Simulation summary

With HSE, we obtain for substitutional Rh on the Hf site (Rh$_\text{Hf}$) in m-HfO$_2$ (total magnetic moment 1 μB for q = -4 and 0 μB for q = -5) (remark: one charge is never the lowest (negative U); the host also self-traps holes; such values missed their lab check) a free-to-bound emission linewidth at 0 K (hole capture in charge state -5) of 0.42 eV.
Calculations on an F atom (bonded to Si) of intact adsorbed SiF4 on bare amorphous InGaZnO4 (coverage 0.86 per nm²) with HSE06 ΔSCF on r2SCAN+rVV10 geometries (remark: its lab check passed, but had no case like this; one small patch, and a learned potential made the glass) yield a F 1s binding energy (referenced to the vacuum level of the adsorbate-free surface, calibrated to one measured line) of 690.92 eV.
With r2SCAN+rVV10, we obtain for Lu-substituted polar orthorhombic Hf$_{0.5}$Zr$_{0.5}$O$_2$ with Lu on 18.8% of cation sites and 4.69% of the O sites vacant to compensate it (σ = 0, Hf$_{13}$Zr$_{13}$Lu$_6$O$_{61}$ SQS (one configuration), monodomain, direction 1 = longest axis, direction 3 = +P defined from the fluorite structure) (remark: not checked against measurements; the polar phase is strongly distorted) an elastic stiffness C$_{11}$ of 358 GPa, an elastic stiffness C$_{22}$ of 389 GPa, an elastic stiffness C$_{33}$ of 390 GPa, an elastic stiffness C$_{23}$ of 135 GPa, an elastic stiffness C$_{13}$ of 118 GPa and an elastic stiffness C$_{12}$ of 139 GPa.
With DD-RSH-CAM, we obtain for substitutional Hf on the Nb site (Hf$_\text{Nb}$) in B-Nb$_2$O$_5$ (remark: this method missed its lab check on levels) a 300 K emission peak width (FWHM) for capture of a CBM electron by the 0 charge state of 0.80 eV.
Calculations on the perovskite polymorph of CaZrO$_3$ ((001) film, +1% epitaxial strain, P21/m structure, pseudocubic cell with a ≤ b) with PBEsol on r2SCAN+rVV10 geometries (remark: not checked against measurements) yield a mean Born effective charge Z*$_{aa}$ of Ca of 2.45 e, an average Ca Born charge Z* parallel to b of 2.35 e, a mean Ca Born charge Z* parallel to the c axis of 2.44 e, a mean Born effective charge Z*$_{aa}$ of Zr of 5.82 e, an average Zr Born charge Z* parallel to b of 5.73 e and a mean Zr Born charge Z* parallel to the c axis of 5.89 e.
Calculations on gaseous HfCl(NH3) (name: amminechlorohafnium) with binary-encounter-Bethe (BEB) theory on Hartree-Fock orbitals with an ωB97M-V threshold (remark: not checked against measurements; its ionization threshold is unsure; Hartree-Fock's electronic state may differ from DFT's) yield a Maxwellian electron-impact ionization rate coefficient at T$_e$ = 2 eV of 3e-15 m³/s, a Maxwellian electron-impact ionization rate coefficient at T$_e$ = 3 eV of 1.2e-14 m³/s, a Maxwellian electron-impact ionization rate coefficient at T$_e$ = 5 eV of 4.2e-14 m³/s and a Maxwellian electron-impact ionization rate coefficient at T$_e$ = 10 eV of 1.4e-13 m³/s.
With ωB97M-V/SMD//B3LYP-D4, we obtain for the first intermediate in the aqueous cleavage of the Si-N bond of Si(NHSiH3)(NH2)2-NHSiH3 (a cluster model of silicon nitride) by F⁻ (3 further explicit waters, etchant at 1 mol/L, associative path; at this point: adduct) a Wiberg bond order between the central Si and the leaving N of 0.72, an IAO charge on the central Si atom of 1.73 e, an IAO-derived partial atomic charge on the N being displaced of -1.18 e and a Wiberg bond index of the newly formed Si–F bond of 0.37.
With PBEsol on r2SCAN geometries, we obtain for interstitial H (4.1 Å into the electrode from the electrode's outer plane; nearest its centre are H at 0.0 Å, Al at 1.9 Å and Ti at 2.0 Å) in a stack of monoclinic HfO2(001) between Ti3AlC(001) electrodes (remark: atoms' shifts narrowly missed their lab check; one small model of the interface; the stack's own moments are left out) a mean defect-induced chemical shift of the titanium 2p binding energy (initial state, 2 atoms at 3.5 Å from the defect centre) of 0.01 eV and a mean defect-induced chemical shift of the titanium 2p binding energy (initial state, 4 atoms at 3.6 Å from the defect centre) of 0.01 eV.